Compound & System & Theory & Remark & Mean energy of the minority-spin Nb d level in the conduction band (above the valence band edge) [eV] & Bottom of the minority-spin Nb d level in the conduction band (above the valence band edge) [eV] & Top of the minority-spin Nb d level in the conduction band (above the valence band edge) [eV] & Minority-spin Nb d-level occupancy in the CB [%] & Share on Nb of the minority-spin Nb d level in the conduction band [%] \\
\hline
Nb-substituted ZnO (P63mc, Zn-site dopant fraction 2.08%, dopant density 8.8×10²⁰ cm⁻³) & periodic array of neutral dopants, at the undoped r2SCAN lattice, site symmetry m, no spin-orbit coupling & LAK on r2SCAN geometries & not checked against measurements; another form is close in energy, and other methods may prefer it & 4.46 & 3.80 & 5.25 & 0.0 & 55 \\
niobium-doped In$_2$O$_3$ (Ia-3) with [Nb_In] = 1.9×10²¹ cm⁻³ (6.25% of that sublattice) & periodic neutral impurity centers of point group 2, first coordination shell of 6 O, pristine r2SCAN lattice vectors, non-SOC calculation & r2SCAN meta-GGA & not checked against measurements; another form is close in energy, and other methods may prefer it & 4.80 & 4.11 & 5.55 & 0.0 & 54 \\
SnO2 (P42/mnm) with Nb on 6.25% of the Sn sites (1.7×10²¹ cm⁻³) & periodic array of neutral dopants, at the undoped r2SCAN lattice, no spin-orbit coupling & TASK on r2SCAN geometries & not checked against measurements; dopant states pin the Fermi level, so the carrier count is an estimate & 5.35 & 4.91 & 5.87 & 0.0 & 64 \\